Simulation summary

SrCN2(01-12) (R-3m) grown on NaI(110) (Fm-3m) | r2SCAN+rVV10 with HSE06 band edges | valence offset (film less substrate): 0.221 eV | conduction offset (film less substrate): 0.160 eV
BaS(100) (Fm-3m) grown on MnO(100) (Fm-3m) | r2SCAN+rVV10 with HSE06 band edges | valence offset (film less substrate): -0.864 eV | conduction offset (film less substrate): -0.809 eV
NaBr(100) (Fm-3m) grown on GaAs(110) (F-43m) | r2SCAN+rVV10 with HSE06 band edges | valence offset (film less substrate): -2.29 eV | conduction offset (film less substrate): 1.74 eV
ZnS(110) (F-43m) grown on BeSe(110) (F-43m) | r2SCAN+rVV10 with HSE06 band edges | valence offset (film less substrate): -0.540 eV | conduction offset (film less substrate): -0.471 eV
MgF2(110) (P42/mnm) grown on MgTe2O5(110) (Pbcn) | r2SCAN+rVV10 with HSE06 band edges | valence offset (film less substrate): -5.02 eV | conduction offset (film less substrate): 1.34 eV
BiOCl(001) (P4/nmm) grown on As2O5(100) (P212121) | r2SCAN+rVV10 with HSE06 band edges | valence offset (film less substrate): 0.362 eV | conduction offset (film less substrate): -0.0646 eV
KBr(110) (Fm-3m) grown on SnSe(100) (Pnma), fit 2 | r2SCAN+rVV10 with HSE06 band edges | valence offset (film less substrate): -2.22 eV | conduction offset (film less substrate): 2.32 eV
YN(100) (Fm-3m) grown on Th3N4(0001) (R-3m), fit 2 | r2SCAN+rVV10 with HSE06 band edges | valence offset (film less substrate): 0.639 eV | conduction offset (film less substrate): -0.531 eV
CaS(100) (Fm-3m) grown on PbTiO3(100) (Pm-3m), fit 2 | r2SCAN+rVV10 with HSE06 band edges | valence offset (film less substrate): 0.938 eV | conduction offset (film less substrate): 1.63 eV
Pnma Sr2Si(100) on Pnma YFeO3(110) | r2SCAN+rVV10 with HSE06 band edges | valence offset (film less substrate): 2.36 eV | conduction offset (film less substrate): -0.482 eV
AlAs(110) (F-43m) grown on MgTe2(110) (Pa-3) | r2SCAN+rVV10 with HSE06 band edges | valence offset (film less substrate): -0.209 eV | conduction offset (film less substrate): 0.0285 eV
BaF2(110) (Fm-3m) grown on KLaO2(10-14) (R-3m), fit 3 | r2SCAN+rVV10 with HSE06 band edges | valence offset (film less substrate): -3.63 eV | conduction offset (film less substrate): 0.0748 eV
GaP(110) (F-43m) grown on CuAlS2(110) (I-42d) | r2SCAN+rVV10 with HSE06 band edges | valence offset (film less substrate): 0.656 eV | conduction offset (film less substrate): -0.267 eV
GaAs(110) (F-43m) grown on SnS(100) (Pnma) | r2SCAN+rVV10 with HSE06 band edges | valence offset (film less substrate): 0.514 eV | conduction offset (film less substrate): 0.591 eV
R-3m CdCl2(0001) on P-3m1 SrMg2As2(0001) | r2SCAN+rVV10 with HSE06 band edges | valence offset (film less substrate): -4.67 eV | conduction offset (film less substrate): -1.67 eV
R-3m NaInSe2(10-14) on R-3m NaHoS2(10-14) | r2SCAN+rVV10 with HSE06 band edges (remark: 4f levels left out) | valence offset (film less substrate): 0.627 eV | conduction offset (film less substrate): -0.702 eV
TiO2(100) (P42/mnm) grown on Zn2V2O7(111) (C2/m) | r2SCAN+rVV10 with HSE06 band edges | valence offset (film less substrate): 0.371 eV | conduction offset (film less substrate): 0.294 eV
NaBr(100) (Fm-3m) grown on Ba3TiS5(001) (I4/mcm) | r2SCAN+rVV10 with HSE06 band edges | valence offset (film less substrate): -3.29 eV | conduction offset (film less substrate): -0.152 eV
LaCuOS(102) (P4/nmm) grown on LaCuOSe(102) (P4/nmm) | r2SCAN+rVV10 with HSE06 band edges | valence offset (film less substrate): -0.383 eV | conduction offset (film less substrate): -0.150 eV
BN(0001) (P63/mmc) grown on ZrS2(0001) (P-3m1) | r2SCAN+rVV10 with HSE06 band edges | valence offset (film less substrate): 0.243 eV | conduction offset (film less substrate): 4.09 eV
AlN(11-20) (P63mc) grown on Ca2SiO4(010) (Pnma) | r2SCAN+rVV10 with HSE06 band edges | valence offset (film less substrate): 0.391 eV | conduction offset (film less substrate): 0.105 eV
HfS2(0001) (P-3m1) grown on KErTe2(10-14) (R-3m) | r2SCAN+rVV10 with HSE06 band edges (remark: 4f levels left out) | valence offset (film less substrate): -1.90 eV | conduction offset (film less substrate): -1.70 eV
ZnSiO3(110) (C2/c) grown on AlF3(01-12) (R-3c) | r2SCAN+rVV10 with HSE06 band edges | valence offset (film less substrate): 2.47 eV | conduction offset (film less substrate): -2.72 eV
SrSe(100) (Fm-3m) grown on ScPdSb(110) (F-43m), fit 2 | r2SCAN+rVV10 with HSE06 band edges | valence offset (film less substrate): -2.03 eV | conduction offset (film less substrate): 0.514 eV